(Na, Al)-codoped ZnO in the rocksalt structure (8.33% and 8.33% of cation sites, respectively), stress-free, one quasi-random Zn40Na4Al4O48 cell
functional: r²SCAN
remark: not checked against measurements
lattice parameter a: 4.263 Å

beta-gallium oxide, vacancy-nitrogen pair (V_Ga–N_O), on the Ga site with 4 O neighbours at a mean 1.84 Å and the O site with 3 Ga neighbours at a mean 1.87 Å, net spin 2 μB at charge 0 and 1 μB at charge -1
functional: HISS
remark: one charge is never the lowest (negative U); such barriers missed their lab check, and real ones can be far lower
classical barrier for electron capture at charge state 0 (configuration-coordinate diagram): 0.00 eV
Marcus-theory energy barrier to electron capture, initial charge 0: 0.00 eV

Ga-Zn-O in the amorphous phase (Ga:Zn at. ratio 1:2), O atom (bonded to 2 Ga and 2 Zn; 2.03 Å from the defect) at an O vacancy (charge +2; the missing O was bonded to 1 Ga and 3 Zn; nearest metals Zn at 2.1 Å, Ga at 2.3 Å, Zn at 2.5 Å, Zn at 2.7 Å and Zn at 2.9 Å)
functional: r²SCAN
remark: such values missed their lab check; a learned potential made the glass; includes a lasting rearrangement of the glass
oxygen-17 quadrupolar coupling C_Q: 4.67 MHz
quadrupolar asymmetry parameter η_Q: 0.63

Pd2Si (space group P-62m), dissolved Ni, rich limits set by the pure elements or spontaneous vacancies, ignoring other compounds
functional: RPBE on r2SCAN geometries
remark: the same calculation in r2SCAN missed its lab check
activation energy for Pd-vacancy-mediated diffusion at equilibrium under Pd-rich conditions, referenced to the most stable site: 2.80 eV
Si-rich equilibrium activation enthalpy of diffusion via V_Pd, with its most stable site as the zero of energy: 1.43 eV

clean Co(0001), C atom (in CO; bonded to O, and to Co of the surface; one of 2 alike) of the adsorbed product of the step Co(C5H5)(CO)* → Co(C5H5)* + CO* (earlier: CoCp(CO)2 dissociates at its bond to CO), coverage 1.19 per nm²
functional: PBEsol ΔSCF on r2SCAN+rVV10 geometries
remark: its lab check passed, but had no case like this; the product may have lower forms
C 1s core-level binding energy relative to E_F (calibrated against one experimental peak): 285.82 eV

an O vacancy holding one H in amorphous In-Ta oxide (In:Ta = 5:1)
functional: r²SCAN
remark: a learned potential made the glass; not checked against measurements; in r2SCAN it would probably ionise first at some sites
standard deviation of the easiest single hop's barrier height over sites, for H hopping from metal to metal in charge state +1: 0.50 eV
standard deviation over sites of the lowest single-hop barrier, charge +1, from H on metal to a hydroxyl: 0.21 eV

clean p(2×2)-reconstructed Si0.5Ge0.5(100) surface with asymmetric dimers, O atom (bonded to O, and to Ge of the surface) of intact adsorbed O3, coverage 0.82 per nm²
functional: r2SCAN on r2SCAN+rVV10 geometries
remark: one random arrangement of the alloy; at best metastable, as a reacted form is lower; less sure, as electrons probably drifted into a level that the hole pulls down
q_Bader(O) with the core hole (hole charge included): -0.32 e
core-hole-induced increase in the adsorbate's Bader electron count (overestimates CT): 0.48

gaseous WO2Cl2, name: dichlorodioxotungsten
functional: binary-encounter-Bethe (BEB) theory on Hartree-Fock orbitals with an ωB97M-V threshold
remark: not checked against measurements
electron-impact total ionization cross section (TICS) at 12 eV: 0.0135 Å²
electron-impact total ionization cross section (TICS) at 15 eV: 0.495 Å²
electron-impact total ionization cross section (TICS) at 20 eV: 2.83 Å²

single Ca atom on S-deficient freestanding monolayer 1T-PtS2, one S atom removed from the top surface, where it lands from below
functional: r2SCAN+rVV10
remark: this method missed its lab check
height above the mid-plane of the sheet: -2.72 Å

otherwise clean GaAs(110), reaction CH3* + H* → CH4(g) (recombinative desorption) at two bonded surface atoms (In-CH3 and As-H), 1.35 nm² cell
functional: r2SCAN+rVV10
remark: not checked against measurements
reaction energy to the separated products: -0.40 eV
reaction energy with products still adsorbed: -0.60 eV
desorption energy of the volatile product: 0.21 eV

ligand redistribution ScHBr2(g) + AlH3(g) → ScH2Br(g) + AlH2Br(g)
functional: PBE0-D3(BJ)//ωB97X-D3(BJ)
remark: not checked against measurements
reaction enthalpy ΔH_r (298 K): 67.5 kJ/mol

α-cristobalite SiO2(101) slab bearing 4.9 single silanols (≡Si-OH) per square nanometer of surface, band of the bend of CH bonded to two C (mixed with the rock of CH3 bonded to O; the 2nd highest in wavenumber of 8 such; 2 modes per cell) at the reacting site after the step O-H* + SiPh(OMe)3 → O-SiPh(OMe)2* + MeOH, 1.6 nm² cell
functional: GGA-PBEsol
remark: such values missed their lab check in r2SCAN+rVV10; another conformer than in r2SCAN+rVV10; the product may have lower forms
harmonic band position averaged over modes with intensities as weights: 1161 1/cm

oxygen-vacancy–nitrogen complex near the interface of an amorphous Al2O3 film on amorphous InGaZn4O7, 2.2 Å into the amorphous InGaZn4O7 from interface 1
functional: r²SCAN
remark: one site in one model; shallow levels aren't counted; the defect moves or rebonds away from this site; includes a wider rearrangement of the stack; a more oxidized form may be more stable
energetically favored charge state with the Fermi level at the top of the valence band of amorphous InGaZn4O7: 5 e

B-Nb2O5 (space group C2/c), Cd on Nb's site
functional: DD-RSH-CAM
remark: this charge state isn't settled
distance between Cd and its nearest neighbor O in the +3 charge state: 2.09 Å
magnitude of the Cd displacement from its lattice site for defect charge +3: 0.17 Å

4H-SiC (space group P63mc), Mg on Si's site next to Si on C's site, 4H polytype, charge -1, C3v symmetry, local vibrational mode: the 4th highest of 4, mostly of atoms other than the defect's Mg, in a phonon gap
functional: r²SCAN
kinetic energy fraction of the mode localized on the smaller contributor of the 2 Si neighbors at 2.62 Å from the defect Mg: 0.03

MgO(100), initially bare, with O swapped for 2 F at 8.5 nm⁻², recoil ejection of MgF4 from the surface, kick along the outward normal to the group MgF4 as a whole with ligands that it shared with its neighbours, which has 1 Mg-O and 6 F-Mg bonds to the surface and whose Mg is outermost, 1.41 nm² cell at 0 K, one trajectory after a recoil of 11.25 eV, the departing fragment being the kicked atoms with any ligands that hung on them, less any that have broken away
functional: r2SCAN molecular dynamics
rise of the departing fragment at a time of 12.87 fs: 0.57 Å
rise of the departing fragment at a time of 25.16 fs: 1.03 Å
rise of the departing fragment at a time of 42.96 fs: 1.55 Å
rise of the departing fragment at a time of 65.77 fs: 2.02 Å
rise of the departing fragment at a time of 95.77 fs: 2.50 Å
rise of the departing fragment at a time of 146.77 fs: 3.03 Å

HfO2 (space group Pca21), N on O's site next to Sr on Hf's site, in its lowest form at each charge
functional: DD-r2SCAN
remark: not checked against measurements
lowest principal value of the defect elastic dipole, q = +1, Fermi energy at the valence-band maximum (expansion positive): 18.4 eV
intermediate principal value of the elastic dipole tensor (positive = expansive) for charge state +1, Fermi level at the VBM: 26.1 eV
largest principal value of the elastic dipole tensor in charge state +1 with the Fermi level at the VBM (positive for lattice expansion): 35.8 eV

short-circuited Pt(111)/Hf0.5Zr0.5O2(111)/Pt(111) capacitor with the film in the ferroelectric Pca2_1 phase, 6 cation planes thick, ordered alloy, fcc Pt strained to fit the film, abrupt single-domain model, polarization counted from cubic fluorite, with 1 O added for each outermost cation at its top interface, at the top electrode
functional: TASK on r2SCAN+rVV10 geometries
remark: the same calculation in r2SCAN+rVV10 missed its lab check; an electrode reconstructed; includes any change in the interface's bonding
switching-induced shift of the electron injection barrier (P away from minus toward the electrode): -0.34 eV

bare rutile TiO2(110), C atom (in C2H5Zn; bonded to 2 H, C and Zn) of the adsorbed product of the step ZnEt2 → ZnEt* + Et*, coverage 0.87 per nm²
functional: r2SCAN+rVV10
remark: the product may have lower forms
C-H bond distance: 1.09 Å
length of the C–C bond: 1.53 Å
C-Zn bond distance: 1.93 Å
height h above the top non-H atom of the adsorbate-free slab: 2.4 Å

gas-phase dissociation Ti(NMe2)3(SMe) → Ti(NMe2)2(SMe) + NMe2
functional: B2GP-PLYP-D3(BJ)//ωB97X-D3(BJ)
remark: not checked against measurements
dissociation energy at 0 K: 3.70 eV

Si3Ge (P-4m2) with Sn on 1.04% of the Si sites (3.8×10²⁰ cm⁻³), ordered alloy, periodic array of neutral dopants, site beside 2 Si and 2 Ge, at the undoped r2SCAN lattice, site symmetry mm2, no spin-orbit coupling
functional: TASK on r2SCAN geometries
remark: not checked against measurements; another form is close in energy, and other methods may prefer it
height of the conduction valley at 0.33 of the Γ-to-Z distance above the conduction band minimum in the pristine host: 0.254 eV
doping-induced change in the separation from the CB minimum of the conduction valley at 0.33 along Γ→Z: 0.000 eV

reaction 1/2 [Cu(iPr-amd)]2(g) + 1/4 O2(g) → Cu(s) + CH3CH(CH3)NC(CH3)NC(CH3)CH3(g) + 1/2 H2O(g), iPr-amd: N,N'-diisopropylacetamidinate
functional: RPBE//rev-vdW-DF2
remark: this method missed its lab check, putting depositions too far uphill
electronic energy of reaction: -0.97 eV
Gibbs free energy of reaction at 200 °C and 1 bar partial pressure of each gas: -1.78 eV
Gibbs free energy of reaction at 300 °C and 1 bar partial pressure of each gas: -1.94 eV
Gibbs free energy of reaction at 400 °C and 1 bar partial pressure of each gas: -2.09 eV

clean Rh(111), reaction Et* → CH2=CH2* + H* (ligand's decomposition on a metal; following C2H6 → Et* + H), 0.99 nm² cell
functional: RPBE//r2SCAN+rVV10
remark: not checked against measurements; its electronic state is in doubt; r2SCAN+rVV10's magnetism here may be an artefact
reaction energy: -0.09 eV
reaction energy for forming the product at the most favorable site found: -0.19 eV

dimolybdenum carbide (space group Pbcn), osmium diffusion by exchange with a vacancy, on Mo's site, paired with a vacancy of Mo, axes a < c < b
functional: RPBE on r2SCAN geometries
remark: not checked against measurements
solute–vacancy binding energy (positive = attractive): 0.34 eV